DFT results

- Sc6In4S13 (C2/m), (201) surface: r2SCAN ionization energy 6.36 eV
- NiO₂ (Pnma, no. 62): r²SCAN with the gap of HSE06, with independent particles film extinction coefficient at 365 nm 1.16, film n at 365 nm 4.12
- RbPt₂Cd₃ (Cmcm, no. 63): r2SCAN volume per atom 24.5 Å³ per atom
- LiNbO3-type ZnTiO₃ (R3c, no. 161): HSE06 calculated direct band gap 4.70 eV, density ρ 5.23 g cm⁻³; vs experiment: ZnTiO3 (R-3): band gap 3.06 eV, density 5.16 g/cm³
- Sn5TeS4 (Cmc21): r2SCAN volume per atom 27.5 Å³ per atom
- ScGa (Cmcm, no. 63): r2SCAN shear modulus 52 GPa, Young's modulus 129 GPa
- Fe2CoAs2P4 (P-1): r2SCAN volume per atom 13.5 Å³ per atom
- In4Bi3 (I-43d), (310) surface: r2SCAN surface formation energy 0.35 J m-2